Calculated properties

decomposition of surface-bound CH$_{3}$CH$_{2}$I to surface-bound CH$_{3}$CHI and H on Mo(110) with 10.7 coadsorbed F atoms per nm², surface cell area 1.12 nm² by rev-vdW-DF2 (remark: this method missed its lab check on clean surfaces' barriers; the layer has a lower arrangement that the search missed; the layer rearranges into a higher form than its reference, and a lower one may exist; the clean surface's value is doubtful) → transition-state energy relative to that on the clean surface, both referenced to the gas phase 1.27 eV
the reaction HCOOH* → COOH* + H* on Rh(211) precovered with 1.7 (EtCp) per nm², 1.78 nm² cell by RPBE//rev-vdW-DF2 (remark: the clean surface's cell may differ in width) → transition-state energy relative to that on the clean surface, both referenced to the gas phase 0.08 eV